Simulation summary

Formula; Space group; System; Method; Remark; Result
HfO2; Pca21, #29; Er at the Hf position (Er_Hf), in the growth that favours it most, with chemical potentials relative to the elements of -8.14 eV for Er and -9.15 eV for Hf; r2SCAN with HSE06 band edges + a polaron self-interaction correction; "the guest's 4f shell is frozen; not checked against measurements"; formation energy with Fermi level at valence band top (charge 0) 1.82 eV
SrHfO3 perovskite with 2 Nb on Hf sites and 1 strontium vacancy per 8 f.u.; -; lowest arrangement found, stress-free, space group P1, pseudocubic axes a ≤ b ≤ c, single domain at 0 K and fixed strain; r2SCAN+rVV10 with PBEsol's Born charges and ε∞; "this method missed its lab check; the cell is polar, so this may be a frozen ferroelectric's response"; "lowest principal static permittivity 35.8; middle principal static permittivity 41.2; highest principal static permittivity 47.8"
SiO2 on Si0.5Ge0.5(001) pseudomorphic to Si; -; "O atom (bonded to 1 H at 1.05 Å and 2 Si at 1.72 to 1.73 Å; bonded to the added H; 4.2 Å into the amorphous SiO2 from the interface) at interstitial H (charge +1; 4.8 Å into the amorphous SiO2 from the interface) in a stack"; r2SCAN ΔSCF on HSE06 geometries; "atoms' shifts narrowly missed their lab check; one small model of the interface; the alloy is an ordered stand-in"; core-level O 1s binding-energy shift (relative to the mean line inside the amorphous SiO2 without the defect) 2.87 eV
AlSb; F-43m, #216; CTB on (111), a rotation twin, under 3% tensile strain along the plane's normal, counting the work against that constant stress; PBEsol on r2SCAN geometries; not checked against measurements; fault energy 6.4 mJ/m²
zinc-blende Ge0.5Si0.5; -; Hf at the Ge position (Hf_Ge); DD-RSH-CAM; -; only stable charge 0.00 e
the transition state of the gas-phase reaction Al(CH3)3 + cyclo[NHSiH2NHSiH2] → Al(NHSiH2NHSiH2CH3)(CH3)2; -; "singlet path; second reactant: a molecular model of a silazane ring of two Si; surface modeled: silicon nitride"; ωB97X-D3(BJ); -; "magnitude of the imaginary frequency 234 cm-1; Al-Si distance (additional bond between the two reactants) 2.74 Å; Al-Si Mayer bond order (additional bond between the two reactants) 0.17; total Hirshfeld charge on the first reactant's atoms -0.04 e"
the gas-phase ion-pair formation e⁻ + SiBrI2 → SiI2⁺ + Br⁻ + e⁻; -; -; PBE0-D3(BJ)//ωB97X-D3(BJ); not checked against measurements; thermochemical threshold energy at 0 K 7.76 eV
gaseous SiH3Cl; -; name: chlorosilane; PBE0-D3(BJ)//ωB97X-D3(BJ); "this method's mean absolute error is over its lab check's limit; the ion is at best metastable"; adiabatic electron affinity -0.20 eV
atomic O adsorbed on Rh(211) precovered with 1.7 hfac per nm²; -; 1.78 nm² cell, hfac: hexafluoroacetylacetonate; r2SCAN+rVV10//rev-vdW-DF2; "the same calculation in rev-vdW-DF2 missed its lab check on clean surfaces; the search may have missed a lower arrangement of the layer; the slab's lower magnetic state isn't used; the clean surface's cell may differ in width"; change in adsorption energy from the clean surface (positive if weaker) 0.05 eV
Be + Cs system (two neutral atoms in free space); -; lowest electronic state found; scalar-relativistic r2SCAN; -; "highest occupied orbital energy (0.4 Å apart) -2.45 eV; highest occupied orbital energy (0.45 Å apart) -1.45 eV; highest occupied orbital energy (0.5 Å apart) -1.68 eV; highest occupied orbital energy (0.6 Å apart) -2.72 eV; highest occupied orbital energy (0.7 Å apart) -2.71 eV; highest occupied orbital energy (0.8 Å apart) -3.15 eV"
amorphous In-Ga-Zn oxide (In:Ga:Zn = 2:1:3); -; "Zn atom (bonded to 5 O; to 4 O without the defect; 2.40 Å from the defect) at interstitial H (charge -1; as a hydroxyl; nearest metals Zn at 2.3 Å, Zn at 2.4 Å, Zn at 2.5 Å, In at 2.5 Å and Zn at 2.7 Å)"; DFT (r2SCAN); "such values missed their lab check; a learned potential made the glass; it may ionize in a larger cell; metals trap two of the electrons, and in HSE06 such forms are almost never as stable as charge +1; includes a lasting rearrangement of the glass; the sign means little, as η is near 1"; "quadrupole coupling C_Q of ⁶⁷Zn 16.6 MHz; field-gradient asymmetry η 0.99"
gaseous Al(vinyl)2; -; name: divinylaluminium; PBE0-D3(BJ)//ωB97X-D3(BJ); not checked against measurements; "vertical ionization energy 7.22 eV; adiabatic ionization energy 6.32 eV; vertical electron affinity 0.62 eV; adiabatic electron affinity 1.02 eV; anion vertical detachment energy 1.33 eV"